Calculations on the reaction Ru(EtCp)2 → C14H17Ru* + H* (by C-H scission; Ru(EtCp)2 = bis(ethylcyclopentadienyl)ruthenium) at a full inhibitor layer of butylamine (bound by BuNH2 → C4H10N* + ½ H2; 2.5 per nm²), less one molecule per cell, on clean (0001) facet of Ru (surface cell area 1.57 nm²) with r²SCAN+rVV10 (remark: an unconfirmed saddle; the inhibitors move aside, over an unknown barrier) yield a Bader atomic charge of the Ru atom taking part in the reaction, at the transition state of 0.09 e, a Bader atomic charge of the C atom taking part in the reaction, at the transition state of -0.26 e and a Bader atomic charge of the H atom taking part in the reaction, at the transition state of -0.01 e.